{"formula": "Ta4BeB3", "sg": "No. 38", "xc": "r2SCAN", "magnetic moment per atom [μ_B/atom]": 0.00}
{"formula": "CdGa4Sb4S", "sg": "No. 8", "xc": "r2SCAN", "magnetic moment per atom [μ_B/atom]": 0.00}
{"formula": "AgAsO2", "sg": "C2", "xc": "HSE06", "magnetic moment per atom [μ_B/atom]": 0.00}
{"formula": "Hf2CAs", "sg": "No. 194", "xc": "PBEsol", "magnetic moment per atom [μ_B/atom]": 0.00}
{"formula": "Y2AsO", "sg": "No. 59", "xc": "r2SCAN+rVV10", "magnetic moment per atom [μ_B/atom]": 0.00}
{"formula": "NaAlP2S6", "sg": "No. 43", "xc": "r2SCAN+rVV10", "magnetic moment per atom [μ_B/atom]": 0.00}
{"formula": "Fe6CoGe", "sg": "No. 123", "xc": "r2SCAN", "magnetic moment per atom [μ_B/atom]": 2.22}
{"formula": "La3Cu3Bi4", "sg": "No. 220", "xc": "r2SCAN", "magnetic moment per atom [μ_B/atom]": 0.00}
{"formula": "SiAsTe3", "sg": "R-3", "xc": "r2SCAN+rVV10", "magnetic moment per atom [μ_B/atom]": 0.00}
{"formula": "Rb2Sn(OH)6", "sg": "No. 148", "xc": "r2SCAN+rVV10", "magnetic moment per atom [μ_B/atom]": 0.00}
{"formula": "Ag2MoO4", "sg": "No. 2", "xc": "r2SCAN", "magnetic moment per atom [μ_B/atom]": 0.00}
{"formula": "Hf3Al2", "sg": "No. 127", "xc": "r2SCAN", "magnetic moment per atom [μ_B/atom]": 0.00}